Calculated properties

Hf2Hg in I4/mmm
functional: r²SCAN
average volume per atom: 21.5 A^3/atom

cubic Cl6Rb2S in Fm-3m
functional: r2SCAN+rVV10
average volume per atom: 26.1 A^3/atom

trigonal AgCdLuSe3 in P3m1
functional: GGA-PBEsol
average volume per atom: 22.6 A^3/atom

HfTe in P-6m2
functional: r²SCAN
average volume per atom: 23.4 A^3/atom